Calculated properties

We ran r²SCAN on triclinic ZnPdScF7 in P-1 and found that its formation energy is -2.85 eV/atom.
We ran r²SCAN on Co4Si7 in R-3m and found that its volume per atom is 12.1 Å3/atom.
When monoclinic AgGaSnO2 in C2/m is calculated with r2SCAN+rVV10, the ρ is 6.98 g/cm3, the formation energy ΔE_cp relative to the most competing phases is 150 meV atom⁻¹, the cohesive energy is 4.29 eV/atom and the DOS at the Fermi level is 0.14 per eV per atom.
We ran r²SCAN on triclinic GdY3RuI5 in P1 and found that its elastic shear modulus is 14 GPa and its E-modulus is 33 GPa.
We ran r²SCAN on monoclinic TiNbNi2 in P21/c and found that its net magnetic moment μ is 0.00 μB/atom.
When Cu3Si4O10(OH)2·H2O in P1 is calculated with r2SCAN+U+rVV10, the elastic shear modulus is 33 GPa and the E-modulus is 85 GPa.
When orthorhombic Y2BeSi2 in Cmcm is calculated with r²SCAN, the formation energy is -0.75 eV/atom.
We ran r²SCAN on tetragonal Sn3Ge in P-4m2 and found that its formation energy is 0.04 eV/atom.
When triclinic HfMo3O6 in P-1 is calculated with r²SCAN, the largest local moment is 0.10 Bohr magnetons, the magnetic polarization J is 0.01 T, the absolute spin polarisation at the Fermi level is 30 % and the min(E_non-FM) − E_FM is 9 meV per magnetic atom.
We ran r²SCAN on CsBaSi2NH6F22 in P1 and found that its compression modulus is 14 GPa.
When LiMn3V2Te6 in P-31m is calculated with r2SCAN+rVV10, the calculated electronic band gap is 0.00 eV.
When monoclinic La2Mg3N4 in P21/c is calculated with r²SCAN, the volume per atom is 15.6 Å3/atom.